{"formula": "trigonal Pt3 S1 Se4 Te1", "sg": "P3m1", "case": "Fe substituting for Te (Fe_Te), site fraction 1/4", "xc": "r2SCAN+D3(BJ)", "DOS near E_F (about ±0.4 eV) [states/eV per atom]": 0.238, "spin polarization near E_F [%]": 10.89, "M_tot per cell [μB]": 4.29, "highest spin magnetic moment among all atomic sites [μB]": 3.538}
{"formula": "TiTaGe", "sg": "I4/mmm", "case": "neutral Ti vacancy, 30-atom cell, from the pure elements", "xc": "GGA-PBEsol", "ΔE_f [eV]": 3.49}
{"formula": "La2BiTe", "sg": "I41/amd", "case": "(110) surface, 9.2 Å film", "xc": "optPBE-vdW", "DOS near E_F (about ±0.2 eV) [states/eV per atom]": 0.707}
{"formula": "hexagonal P7 Ru12 Sc2", "sg": "P6̄", "case": "neutral Sc monovacancy (V_Sc) (15-fold site), supercell size: 42 atoms", "xc": "SG4", "DOS near E_F (about ±0.4 eV) [states/eV per atom]": 0.617}